Calculated properties

1. Zr3SiO8 (I-42m, no. 121), H interstitial (H_i): the study of a defect (r²SCAN, against HSE06's band edges) energy of formation of the defect with the Fermi energy at the gap centre, in the growth limit that favours it 1.16 eV
2. ordered Ga0.2Al0.8As (P21, no. 4): r²SCAN+rVV10 total magnetic moment per atom 0.00 μB per atom
3. SiTe2 (I213): r²SCAN+rVV10 formation energy from the elements -0.03 eV atom⁻¹
4. Y3Pt8Al19(10-12) slab (P63/mmc, no. 194): DFT (r2SCAN) γ_surf 1.63 J/m²